Simulation summary

| Formula | Symmetry | System | Functional | Result |
|---|---|---|---|---|
| Co2MoHfSi2 | Pmc2_1, no. 26 | -0.75% biaxial strain in the (001) plane | PBE | a-axis lattice constant 3.660 Å; length of lattice vector b 6.995 Å; lattice parameter c 6.255 Å; calculated density 9.300 g cm⁻³; ⟨dNN⟩ 2.389 Å; minimum distance from Si to its nearest neighbors 2.236 Å |
| Ni3IrGe2Si2 | Pm, no. 6 | +2% biaxial strain in the (001) plane | PBE | a-axis lattice constant 5.453 Å; length of lattice vector b 3.508 Å; lattice parameter c 5.798 Å; calculated density 8.528 g cm⁻³; ⟨dNN⟩ 2.357 Å; minimum distance from Si to its nearest neighbors 2.307 Å |
| NiCoCaAs2 | I-4m2, no. 119 | -1% biaxial strain in the (110) plane | PBEsol | a-axis lattice constant 3.997 Å; lattice parameter c 9.915 Å; calculated density 6.451 g cm⁻³; ⟨dNN⟩ 2.469 Å; minimum distance from Ni to its nearest neighbors 2.316 Å; longest Ni bond length in the first coordination shell 2.316 Å |
| CoRhV2Ge2 | Pmn2_1, no. 31 | - | PBEsol | a-axis lattice constant 3.716 Å; length of lattice vector b 6.032 Å; lattice parameter c 7.098 Å; calculated density 8.537 g cm⁻³; ⟨dNN⟩ 2.404 Å |
| NiCoTiSi6 | P3m1, no. 156 | - | PBE | a-axis lattice constant 3.691 Å; lattice parameter c 10.86 Å; calculated density 4.330 g cm⁻³; ⟨dNN⟩ 2.336 Å; minimum distance from Ti to its nearest neighbors 2.611 Å; longest Ti bond length in the first coordination shell 2.846 Å |
| Mo3ReS4Te4 | Pm | at 2 GPa | r²SCAN+D3(BJ) | a-axis lattice constant 5.922 Å; length of lattice vector b 3.268 Å; lattice parameter c 12.72 Å; calculated density 7.516 g cm⁻³; ⟨dNN⟩ 2.511 Å; minimum distance from S to its nearest neighbors 2.386 Å |
| Ge6SiC5 | Cm, no. 8 | at 8 GPa | r2SCAN | a-axis lattice constant 11.60 Å; length of lattice vector b 3.036 Å; lattice parameter c 9.470 Å; calculated density 5.741 g cm⁻³; ⟨dNN⟩ 1.881 Å; minimum distance from C to its nearest neighbors 1.488 Å |
| BiInCu3Ag | P-6m2, no. 187 | - | r2SCAN | a-axis lattice constant 4.624 Å; lattice parameter c 5.867 Å; calculated density 9.512 g cm⁻³; ⟨dNN⟩ 2.611 Å |